Calculated properties

PBEsol predicts that ZnPdAg₃ (Cm, No. 8) has a computed band gap of 0.0 eV.
HSE06 predicts that Ba₂LaTaO₆ (P2₁/c, No. 14) ((010) biaxial strain, ε_∥ = +2.4%, ε_⊥ = 0) has a computed band gap of 5.0 eV.
PBEsol gives TiNb₃Co₇Cu (R3m, No. 160) (-4.5% axial strain in the [112̄0] direction) a computed band gap of 0.0 eV.
HISS gives InPd4BiSb2 (Cm) (Cm order) a computed band gap of 0.0 eV.
PBEsol gives Li₇TaO₆ (R3, No. 146) ([112̄0]–[11̄00] shear strain: +4.5%) a computed band gap of 4.4 eV.
CAM-B3LYP predicts that In₆WO₁₂ (R3̄, No. 148) (biaxially strained by -1.5% in the (112̄0) plane) has a computed band gap of 6.9 eV.
GW (G0W0 from r2SCAN) gives Y₃NbO₇ (Cmcm, No. 63) (biaxially strained by +1.6% in the (001) plane) a computed band gap of 4.8 eV.
r2SCAN gives CdHfO₃ (cadmium hafnate) (R32, No. 155) (R3 ordering, 12% unlike pairs) a computed band gap of 1.3 eV.
rev-vdW-DF2 predicts that Ti₂TaS₂Se₄ (P3m1, No. 156) (with the lattice vectors of Ti₂VS₂Se₄) has a computed band gap of 0.0 eV.
r2SCAN-L gives VFeCo6 (P-6m2) (remark: doubtful) a computed band gap of 0.0 eV.
DD-r2SCANH gives C₆H₁₂Bi₂O₈ (P1̄, No. 2) a computed band gap of 4.4 eV.
HISS predicts that LuPdAl (Pnma, No. 62) (uniaxial [001] strain of +3%, laterally clamped) has a computed band gap of 0.0 eV.